{"formula": "rubidium magnesium iron hydride (Rb₂MgFeH₆)", "sg": "P-3m1, No. 164", "xc": "PBEsol+DMFT", "largest screened d-shell local moment in the paramagnetic phase [μB]": 0.000, "largest instantaneous d-electron local moment [μB]": 1.243}
{"formula": "intermetallic ZrAuAl₂", "sg": "P4/mmm, No. 123", "case": "neutral Au vacancy, 32-site supercell", "xc": "HSE", "electronic density of states near the Fermi level (within about 0.4 eV) [states/eV per atom]": 0.370}
{"formula": "CaAu6Ge2", "sg": "P4/mmm", "case": "neutral Au vacancy (12-fold site), 36-atom cell, from the pure elements", "xc": "r2SCAN+rVV10", "remark": "doubtful", "ΔEf [eV]": 0.40}
{"formula": "SrNiSiN", "sg": "P4/nmm, No. 129", "case": "(100) surface, 5.6 Å thick layer", "xc": "HSE", "remark": "doubtful: it includes the strain energy of another functional's geometry", "surface energy per unit area [J/m²]": 1.35}
{"formula": "intermetallic Mo₅Ag", "sg": "P2/m, No. 10", "case": "(100) surface, 5.3 Å thick layer", "xc": "HSE", "electronic density of states near the Fermi level (within about 0.2 eV) [states/eV per atom]": 0.552}
{"formula": "In₂GaBSb₄", "sg": "Pm, No. 6", "xc": "DFT-LDA", "electronic density of states near the Fermi level (within about 0.4 eV) [states/eV per atom]": 0.135, "enthalpy of mixing ΔH_mix from the P3m1 end members InBSb₂ and InGaSb₂ [meV atom⁻¹]": -1.095}
{"formula": "Sr6RhGa2", "sg": "P-62m", "xc": "GGA-PBEsol", "bulk modulus B0 [GPa]": 27}
{"formula": "intermetallic ZrPtPdIn", "sg": "F-43m, No. 216", "case": "(110) surface, 4.6 Å thick layer", "xc": "HSE12+SOC", "calculated bandgap [eV]": 0.00}
{"formula": "calcium copper oxide (CaCu₇O₁₂)", "sg": "Im-3, No. 204", "xc": "r2SCAN+D3(BJ)-ATM", "electronic density of states near the Fermi level (within about 0.4 eV) [states/eV per atom]": 0.404}
{"formula": "intermetallic Pt₃Ni₇", "sg": "C2/m, No. 12", "case": "(100) surface, 12.8 Å thick layer", "xc": "GGA-PBEsol", "work function [eV]": 4.92}
{"formula": "intermetallic Ba₂Ag₃In₆", "sg": "P-62m, No. 189", "case": "(10-10) surface, 14.9 Å thick layer", "xc": "HSE", "remark": "doubtful: it includes the strain energy of another functional's geometry", "surface energy per unit area [J/m²]": 0.59}
{"formula": "niobium nickel silicide (NbNi₂Si₂)", "sg": "I4/mmm, No. 139", "xc": "GGA-PBEsol", "calculated bandgap [eV]": 0.00}
{"formula": "intermetallic Zr₂NiAl₈", "sg": "P4/mmm, No. 123", "xc": "mBEEF", "electronic density of states near the Fermi level (within about 0.4 eV) [states/eV per atom]": 0.356}
{"formula": "Pt₅S₃Se₆Te", "sg": "P3m1, No. 156", "case": "neutral Se antisite on the S site (site 3 of 3), 45-site supercell", "xc": "HISS", "electronic density of states near the Fermi level (within about 0.4 eV) [states/eV per atom]": 0.163}
{"formula": "intermetallic WNi₂", "sg": "P6/mmm, No. 191", "case": "neutral W antisite on the Ni site, 36-site supercell", "xc": "r2SCAN+rVV10", "remark": "doubtful", "electronic density of states near the Fermi level (within about 0.4 eV) [states/eV per atom]": 0.769}
{"formula": "intermetallic Nb₅Fe", "sg": "P4/mmm, No. 123", "xc": "GGA-PBEsol", "remark": "doubtful", "total magnetic moment per atom [μB per atom]": 0.06}